With r²SCAN, we obtain for Ti2Sn in Cmcm, No. 63 a sizes of spin moments (with spin-orbit coupling, Ti) of 0.74 μB. With r²SCAN, we obtain for MgNi6Ge6 in P6/mmm, No. 191 a plasma frequency of 3.92 eV, a rms Fermi velocity of 3.61 ×10⁵ m/s, a resistivity times mean free path of 13.2 ×10⁻¹⁶ Ω m², a lowest plasma frequency of 3.08 eV, a highest plasma frequency of 5.21 eV and a resistivity times mean free path along best axis of 7.89 ×10⁻¹⁶ Ω m². With r²SCAN, we obtain for Sc2NiPt2Cu in Ibam a colour CIELAB (L*) of 81, a colour CIELAB (a*) of -1, a colour CIELAB (b*) of 0.00 and a colour CIELAB (C*) of 1. With r2SCAN+U shifted to the HSE06 gap, we obtain for Sr2CrO4Cl in Pbcm, No. 57 a refractive index at long wavelengths of 1.83, an electronic permittivity of 3.34, a refractive index at 589 nm of 1.87, a birefringence at long wavelengths of 0.034, a birefringence at 589 nm of 0.032 and an onset of direct absorption at 1 per μm of 2.55 eV. Calculations on Zr4Cu3Ga in Pmm2 with r²SCAN yield a plasma frequency of 3.00 eV, a rms Fermi velocity of 2.63 ×10⁵ m/s, a resistivity times mean free path of 15.5 ×10⁻¹⁶ Ω m², a lowest plasma frequency of 2.03 eV, a highest plasma frequency of 3.54 eV and a resistivity times mean free path along best axis of 11.7 ×10⁻¹⁶ Ω m². Calculations on Ba2PtZn3 in Fmmm, No. 69 with r²SCAN (remark: metallic, and in good metals electrons carry most of the heat) yield a bulk over shear modulus of 3.37, a longitudinal sound speed of 2.88 km/s, a transverse sound speed of 1.33 km/s, a mean sound speed of 1.49 km/s, a Debye temperature of 148 K and a minimum lattice thermal conductivity of 0.34 W/(m K). Calculations on C3H5N5O2 in C2/c, No. 15 with r2SCAN+rVV10 shifted to the HSE06 gap yield a refractive index at 589 nm (along b) of 1.61, a refractive index at 589 nm (at 28° from a) of 1.68 and a refractive index at 589 nm (at 31° from c) of 1.83. With r²SCAN, we obtain for CoIrSe6 in P-1 a formation energy of -0.21 eV per atom. Calculations on Y2CoNi2 in Immm, No. 71 with r²SCAN yield a nearest neighbours (Co–Ni) of 2.40 Å and a nearest neighbours (Y–Ni) of 2.90 Å. With r²SCAN, we obtain for LaY4Se5 in C2/m an electrons per atom (filled shells, La 5d) of 2.3, an electrons per atom (filled shells, La 4f) of 0.2, a band centre from the Fermi level (filled shells, La 4f) of -2.16 eV, an electrons per atom (filled shells, Y 4d) of 2.1, an electrons per atom (filled shells, Se 4p) of 4.6 and a band centre from the Fermi level (filled shells, Se 4p) of -5.11 eV. Calculations on Y6GeTe2S3 in C2/m, No. 12 with r²SCAN yield a mean interband ε2 from 800 to 2500 nm of 18. Calculations on KCoTaS3 in P2_1/m, No. 11 with r²SCAN yield a mean Bader basin volume (K) of 20.4 Å³, a mean Bader basin volume (Co) of 11.5 Å³, a mean Bader basin volume (Ta) of 12.4 Å³ and a mean Bader basin volume (S) of 25.7 Å³. With r²SCAN, we obtain for Zn2MnPN4 in I-42m an energy above hull of 52 meV/atom, a cohesive energy of 4.09 eV/atom and a density of 5.30 g/cm³. With HSE06, we obtain for Pb2BrCl3 in P3m1, No. 156 a calculated band gap of 3.62 eV. With r²SCAN, we obtain for langbeinite-type K2Mg2Be3F12 a calculated band gap of 8.08 eV. With r²SCAN, we obtain for Nb3PdC in Cmcm, No. 63 a permittivity at 633 nm (ε1) of 0.50 and a permittivity at 633 nm (ε2) of 27.